[r2SCAN] KSn2Ge3 (potassium tin germanide) (C2/m): B0 = 41 GPa
[r2SCAN] Gd6Al9SiO23N (C2): modulus of rigidity = 109 GPa, Young's modulus = 274 GPa
[r2SCAN+rVV10] Co20TaSe42 (R-3): modulus of rigidity = 24 GPa, Young's modulus = 63 GPa
[HSE06] HgZnSi2As4 (I-4): computed VBM–CBM gap = 1.43 eV
[rev-vdW-DF2] Sn2Sb (tin antimonide) (R-3m): ρ = 6.71 g/cm³, formation energy with respect to competing phases = 48 meV/atom, electronic DOS g(EF) = 0.47 per eV per atom
[r2SCAN] TiNb10VB24 (P-3m1): ρ = 6.54 g/cm³, formation energy with respect to competing phases = 8 meV/atom, crystal binding energy relative to isolated atoms = 6.96 eV atom⁻¹, electronic DOS g(EF) = 0.35 per eV per atom
[vdW-DF-cx] Er3O3SeCl (R-3m) (remark: 4f moments left out): magnetic moment = 0.00 μ_B/atom
[r2SCAN+rVV10] (100) Li2Mg2Hg3Al2S9 surface (P1): surface energy = 0.64 J/m^2
[HSE06] AgBe2AlS4 (silver beryllium aluminum sulfide) (I-4): computed VBM–CBM gap = 3.80 eV
[r2SCAN] K3VO4 (potassium vanadium oxide) (Pnma): enthalpy of formation = -2.37 eV atom⁻¹
[r2SCAN+rVV10] Ba3Pt2Bi7 intermetallic (P2/m): modulus of rigidity = 15 GPa, Young's modulus = 40 GPa
[r2SCAN] Y8GeSi7 (C2): magnetic moment = 0.00 μ_B/atom
[r2SCAN+rVV10] Mg3ZnO4 (I4/mmm): ρ = 4.50 g/cm³, formation energy with respect to competing phases = 16 meV/atom, crystal binding energy relative to isolated atoms = 4.99 eV atom⁻¹
[RPBE] (001) Cu24AsSe9S2 surface (P1) (remark: relaxed again to a volume 9% larger than its try's): RPBE-calculated hydrogen adsorption energy ΔE_H* = 0.66 eV, *CO adsorption energy ΔE from RPBE = -0.40 eV, E_ads(H) − E_ads(CO) (RPBE) = 1.06 eV
[r2SCAN+rVV10, against HSE06's band edges] Li7Ag5Sc4Sn4O20 (C2/m), Pd atom occupying an Ag lattice site: EC − ED = 2.39 eV, acceptor ionisation energy (EA − EV) = 1.81 eV, depth of the deepest CTL from the closest band edge = 1.53 eV, acceptor-related emission peak energy = 1.36 eV, classical capture barrier height in the configuration coordinate diagram = 1.05 eV
[r2SCAN+U] V2Si4O13 (C2): B0 = 32 GPa